Calculated properties

At the HSE06@PBE level, the (0 1 0) face of HZO (HfZrO4) (space group Pc) (5.0 Å thick layer) shows a computed smallest direct gap of 5.415 eV. According to HSE06@PBE, InAl3N4 (space group Cm) has a computed smallest direct gap of 3.483 eV. When GaP (F-43m) is measured, the smallest direct gap is 2.78 eV (zincblende, 300 K). At the PBEsol+D3 level, gallium phosphide (GaP) shows a computed smallest direct gap of 1.794 eV. According to r²SCAN+D3(BJ)-ATM, thorium silicate (ThSiO4) (space group I4_1/amd) has a computed smallest direct gap of 5.710 eV.